Crystal  Space group  Case  Functional  Remark  Highest-frequency Γ mode without LO–TO splitting [cm⁻¹]
MgAuZn2  P4/mmm, #123  -  HSE  without LO-TO splitting  260
B2 PdCu  Pm-3m, #221  pressure: 12 GPa  LDA  without LO-TO splitting  256
TiAgZn  P-6m2  on the lattice of HfAgZn  HSE  without LO-TO splitting  171
ZrMoSe3Te  P3m1, #156  -  rVV10  without LO-TO splitting  305
YAgSSe  Cmm2, #35  -  BEEF-vdW  without LO-TO splitting  281
Lu3As2Bi  P-3m1  -  MACE-MPA-0 (machine-learned potential)  without LO-TO splitting  189
BaCoPtP2  I-4m2, #119  -  r²SCAN  without LO-TO splitting  351
Li2GeMoN4  I-4  -  HSE  without LO-TO splitting  960
Hg2Zn4SeTe5  P3m1, #156  -  SOGGA  without LO-TO splitting  221
Ti3Mo2Ge3C8  P3m1  -  r²SCAN  without LO-TO splitting  716
K2CdSiS3Te  Cm, #8  with the lattice vectors of Ag2CdSiS3Te  r²SCAN  without LO-TO splitting  591
V4AuC2P  P-6m2, #187  -  PET-OMat-S (machine-learned potential)  without LO-TO splitting  657